Calculated properties

| compound | symmetry | case | theory | net spin magnetization integrated over the cell [μB] | maximum atom-resolved spin moment [μB] |
|---|---|---|---|---|---|
| SrTa2V2O11 | Cm, #8 | zirconium replacing tantalum (Zr_Ta) (site 2 of 2), 1 in 4 | r2SCAN | 1 | 0.205 |